First-principles data

- BiCu3S3 [P212121], on the r2SCAN structure: HISS calculated band gap 2.1 eV; vs observed: band gap = 1.2 eV (wittichenite)
- cubic ZrO2 [Fm-3m]: r2SCAN+D3 highest phonon at Γ with LO-TO splitting 671 cm⁻¹, LO phonon at Γ 671 cm⁻¹; vs observed: zone-centre LO phonon = 680 cm⁻¹ (fluorite)